Simulation summary

Within r2SCAN+U, NiGe(BO3)2 (space group R-3) is found to have a formation energy from the elements of -2.17 eV atom⁻¹.

cubic ZrNbMn$_4$ (space group F$\bar{4}$3m) was studied in DFT (PBEsol), where its formation energy from the elements equals -0.14 eV atom⁻¹.

hexagonal LaPd$_3$ (space group P6$_3$/mmc) was studied in DFT (r2SCAN), where its formation energy from the elements equals -0.78 eV atom⁻¹.

rhombohedral MgVN$_2$ (space group R$\bar{3}$m) (no spin) was studied in DFT (r2SCAN), where its formation energy from the elements equals -1.12 eV atom⁻¹.

Within DFT (r2SCAN), hexagonal Be$_3$P$_2$ (space group P6$_3$mc) is found to have a formation energy from the elements of -0.29 eV atom⁻¹.

Within DFT (r2SCAN), orthorhombic VRu$_2$Ir (space group Cmcm) is found to have a formation energy from the elements of -0.30 eV atom⁻¹.

hexagonal FeSn(SeO$_3$)$_2$ (space group P6$_3$/mmc) was studied in r2SCAN+U+rVV10, where its formation energy from the elements equals -1.06 eV atom⁻¹.

tetragonal Ti$_2$RuO$_6$ (space group I4$_1$/amd) was studied in DFT (r2SCAN), where its formation energy from the elements equals -2.51 eV atom⁻¹.

Within DFT (r2SCAN), trigonal BaLa$_2$SnTe$_2$ (space group P$\bar{3}$m1) is found to have a formation energy from the elements of -1.64 eV atom⁻¹.

Within DFT (r2SCAN), orthorhombic Ba$_2$GaSe$_3$ (space group Immm) is found to have a formation energy from the elements of -1.63 eV atom⁻¹.

AgSbS2 (space group P4122) was studied in DFT (r2SCAN), where its formation energy from the elements equals -0.23 eV atom⁻¹. Experiment gives AgSbS2 (phase not stated) a formation enthalpy of -103 kJ/mol (298 K, EMF).

WRuSi (space group Pnma) was studied in DFT (r2SCAN), where its formation energy from the elements equals -0.29 eV atom⁻¹.

Sr₂CuSbO₆ (space group Fm-3m, cubic) was studied in r2SCAN+U, where its formation energy from the elements equals -2.09 eV atom⁻¹.

Within r2SCAN+rVV10, tetragonal Th$_3$IrO$_4$H$_5$ (space group P4/mbm) is found to have a formation energy from the elements of -2.21 eV atom⁻¹.

Within DFT (PBEsol), cubic Zr$_{12}$MnAu$_3$ (space group Fm$\bar{3}$) is found to have a formation energy from the elements of -0.27 eV atom⁻¹.

orthorhombic Ga$_3$Ge$_2$ (space group Cmmm) was studied in DFT (r2SCAN), where its formation energy from the elements equals 0.19 eV atom⁻¹.